{"compound": "OsTaLiSi", "space_group": "F-43m", "method": "PET-OMat-S+D3(BJ) (machine-learned potential)", "volume [Å³/atom]": 13.6}
{"compound": "ScCdS2", "space_group": "R-3m", "system": "in the unit cell of MgScS2", "method": "DFT (PBEsol)", "remark": "without LO-TO splitting", "highest zone-center phonon [cm-1]": 326}
{"compound": "SrCa3Ag8", "space_group": "Cm", "method": "DFT (PBEsol)", "volume [Å³/atom]": 22.8}
{"compound": "anhydrite II (CaSO4)", "system": "-1.6% axial strain in the [100] direction", "method": "DFT-LDA", "calculated band gap [eV]": 6.09}
{"compound": "YNiAg", "space_group": "Cmcm", "method": "HSE06 hybrid DFT", "formation energy [eV/atom]": -0.30}
{"compound": "Si7C", "space_group": "Pmm2", "system": "-2.4% axial strain in the [010] direction", "method": "Tersoff (force field)", "volume [Å³/atom]": 16.8}
{"compound": "Ca2Zn4SiGe3", "space_group": "Amm2", "method": "PET-MAD-S 1.6 (machine-learned potential)", "remark": "doubtful: the cell and its end members may not have kept one structure", "energy of mixing from CaZn2Si2 and CaZn2Ge2 in the I4/mmm structure [meV/atom]": 2.381}
{"compound": "CdZn3Be2Se4Te2", "space_group": "P1", "method": "DFT (PBEsol)", "static dielectric constant": 10.4}
{"compound": "Cu3ScLuLa", "space_group": "I4/mmm", "method": "r2SCAN meta-GGA", "volume [Å³/atom]": 19.8}
{"compound": "SrCaAu2Zn", "space_group": "Imm2", "system": "+1% uniaxial strain along [001]", "method": "HSE06 hybrid DFT", "remark": "without LO-TO splitting", "highest zone-center phonon [cm-1]": 150}
{"compound": "ZrTi5Zn2In4", "space_group": "I4mm", "method": "r²SCAN+SOC", "density of states within about 0.4 eV of the Fermi level [states/eV per atom]": 0.827, "energy of mixing from Zr3ZnIn2 and Ti3ZnIn2 in the P4/mmm structure [meV/atom]": 6.121}
{"compound": "SnSc2As", "space_group": "R-3m", "method": "r²SCAN+D3(BJ)-ATM", "volume [Å³/atom]": 22.4}